- manganese adatom on ruthenium (0001): transition-state theory on r2SCAN+rVV10 (remark: this method missed its lab check on barriers) hop frequency per pathway in the easiest direction at 25 °C 5.5e+09 s⁻¹, hop frequency per pathway in the easiest direction at 100 °C 1.8e+10 s⁻¹, hop frequency per pathway in the easiest direction at 250 °C 7.3e+10 s⁻¹
- a single Cu adatom on Cu(111) with Ru in a quarter of its top layer: transition-state theory on RPBE with PBEsol's prefactor (remark: not checked against measurements; the slab's magnetism may be an artefact; the added element's arrangement is assumed) hop frequency per pathway in the easiest direction at 25 °C 4e+09 s⁻¹, hop frequency per pathway in the easiest direction at 100 °C 1.4e+10 s⁻¹, hop frequency per pathway in the easiest direction at 250 °C 6.3e+10 s⁻¹